First-principles data

## melt-quenched amorphous InGaZnO4 (quench rate 3 K/ps), O atom (bonded to 3 In and 1 Ga; 3.88 Å from the defect) at interstitial H (charge +1; as a hydroxyl; nearest metals Ga at 2.5 Å, Ga at 2.6 Å, In at 2.6 Å, In at 2.7 Å and In at 2.7 Å)
LAK on r²SCAN geometries results
remark: such values missed their lab check; a learned potential made the glass
¹⁷O NMR quadrupolar coupling parameter C_Q: 4.13 MHz